{"compound": "β-silicon nitride", "system": "point defect Fe_Si, charge +1, spin 5/2, about Cs symmetry, nucleus: Si with 4 N at 1.72 to 1.74 Å, 3.1 Å from the atom with the most spin, mean of 2 alike", "method": "HSE06", "remark": "a state with opposed spins is lower; not HSE06's ground state", "net unpaired spin inside the atomic Voronoi polyhedron [electrons]": 0.014, "s contribution to the site's PAW-sphere spin magnetisation [electrons]": 0.003, "site-projected net spin of p character (PAW sphere) [electrons]": 0.007, "d-orbital spin population in the atom's PAW sphere [electrons]": 0.002}
{"compound": "monoclinic hafnium oxide", "space_group": "P2₁/c", "system": "Si_Hf–Nᵢ pair, charge 0, spin 1/2, about C1 symmetry, nucleus: Hf with 7 O at 2.00 to 2.19 Å, 3.07 Å from the atom with the most spin", "method": "r2SCAN on HSE06 geometries", "remark": "this charge is never the stable one", "net unpaired spin inside the atomic Voronoi polyhedron [electrons]": 0.009}
{"compound": "diamond cubic Si", "space_group": "Fd-3m", "system": "N on Si's site next to interstitial O, charge 0, spin 1/2, about C1 symmetry, nucleus: Si with 3 Si at 2.32 to 2.33 Å, with the most spin", "method": "DD-PBE0 on HSE06 geometries", "net unpaired spin inside the atomic Voronoi polyhedron [electrons]": 0.524}
{"compound": "low quartz (silica)", "system": "P_Si–Fᵢ pair, charge +1, spin 1/2, about C1 symmetry, nucleus: Si with 4 O at 1.62 to 1.88 Å and 1 F at 1.64 Å, 1.88 Å from the atom with the most spin", "method": "r2SCAN on HSE06 geometries", "remark": "HSE06, which gave the structure, may spread the hole too far", "net unpaired spin inside the atomic Voronoi polyhedron [electrons]": -0.011}
{"compound": "4H-SiC", "space_group": "P63mc", "system": "Mg on Si's site, 4H polytype, charge 0, spin 1, on the quasi-cubic site of Si, about Cs symmetry, nucleus: Si with 4 C at 1.85 to 1.90 Å, 3.76 Å from the atom with the most spin, mean of 2 alike", "method": "r2SCAN on HSE06 geometries", "net unpaired spin inside the atomic Voronoi polyhedron [electrons]": 0.004}
{"compound": "zinc blende Si₀.₅Ge₀.₅", "system": "point defect V_Si, an ordered alloy, charge +1, spin 1/2, about C3v symmetry, nucleus: Si with 4 Ge at 2.40 Å, 4.68 Å from the atom with the most spin, mean of 3 alike", "method": "HSE06", "remark": "sensitive to the k-mesh", "net unpaired spin inside the atomic Voronoi polyhedron [electrons]": -0.001, "site-projected net spin of p character (PAW sphere) [electrons]": -0.001}
{"compound": "sinoite (disilicon dinitride oxide)", "system": "F_O–V_Si pair, charge -1, spin 1, about C1 symmetry, nucleus: Si with 1 O at 1.63 Å and 3 N at 1.69 to 1.74 Å, 1.69 Å from the atom with the most spin", "method": "r2SCAN on HSE06 geometries", "net unpaired spin inside the atomic Voronoi polyhedron [electrons]": 0.005}